DFT results

gaseous N2O⁻, doublet, anion of: nitrous oxide / ωB97X-D3(BJ) (remark: the ion is at best metastable) / harmonic wavenumber (mode 1 of 3 in ascending order): 631 cm-1 / harmonic wavenumber (mode 2 of 3 in ascending order): 1031 cm-1 / harmonic wavenumber (mode 3 of 3 in ascending order): 1748 cm-1
XeF2 on bare TiO2 anatase (101), molecularly adsorbed at 0.86 per nm² / r²SCAN+rVV10 (remark: at best metastable, as a reacted form is lower in r2SCAN+rVV10) / deformation energy of the surface: 0.13 eV / deformation energy of the adsorbate: 0.06 eV / interaction energy of the deformed adsorbate and surface: -1.04 eV / nonlocal dispersion term of the adsorption energy: -0.23 eV / zero-point energy change on adsorption: 0.02 eV / highest harmonic wavenumber of the adsorbate: 556 cm-1
Br atom transfer from adsorbed CH3Br to the Si-terminated (112) surface of tetragonal WSi2, leaving CH3* / r²SCAN+rVV10//rev-vdW-DF2 (remark: not checked against measurements) / reaction energy (each species adsorbed separately): -2.60 eV
hydroxylated monoclinic HfO2(-111), with 2.3 terminal OH and 2.3 bridging OH per nm², band of the O-H stretch of hydrogen-bonded OH bonded to two Hf (2 modes per cell) at the reacting site before the step O-H* + HfBr4 → O-HfBr3* + HBr, 1.3 nm² cell / r²SCAN+rVV10 (remark: such values missed their lab check in r2SCAN+rVV10; rough for a hydrogen-bonded group) / anharmonic wavenumber (Morse estimate): 2811 cm-1
low-density a-InGaZnO4 (ρ = 4.75 g/cm³), O atom (bonded to 2 In and 1 Ga; 2.97 Å from the defect) at an O vacancy holding one H (charge +1; as H on metal; the missing O was bonded to 2 In and 1 Ga; nearest metals Ga at 1.9 Å, In at 2.1 Å, In at 2.5 Å, Ga at 3.3 Å and In at 3.7 Å) / DFT (r2SCAN) (remark: such values missed their lab check; a learned potential made the glass) / quadrupole coupling C_Q of ¹⁷O: 4.77 MHz / field-gradient asymmetry η: 0.71
AlN (aluminum nitride), O incorporated on the N sublattice, defect charge -1, with off-site relaxation of O, no phonon scattering by electrons or holes, mean over crystal directions / PBEsol (partly with r²SCAN force constants) + T-matrix and Boltzmann transport (remark: the same calculation in r2SCAN missed its lab check on dopants that give free carriers; the defect's scattering is probably a little low) / threshold defect concentration (lowering the lattice thermal conductivity at 300 K by 10%): 3.2e+18 cm⁻³ / threshold defect concentration (lowering the lattice thermal conductivity at 300 K by 50%): 4.8e+19 cm⁻³
InP (indium(III) phosphide), Gd incorporated on the In sublattice, at the chemical-potential limit giving the lowest formation energy, Δμ(Gd) = -3.01 eV, Δμ(In) = 0 eV (elemental references) / r²SCAN+rVV10 with HSE06 band edges (remark: the guest's 4f shell is frozen; not checked against measurements) / formation energy with Fermi level at valence band top (charge 0): 1.78 eV / formation energy with Fermi level in mid gap: 1.78 eV
Al(CH3)2Cl* on W(110) / rev-vdW-DF2 (remark: some starts fell apart, so it may be short-lived) / shortest bond from adsorbate Al to surface W: 2.73 Å / shortest bond from adsorbate C to surface W: 2.52 Å / shortest bond from adsorbate Cl to surface W: 2.54 Å / longest Al-C bond length within the adsorbate: 2.05 Å / Al-Cl bond length within the adsorbate: 2.34 Å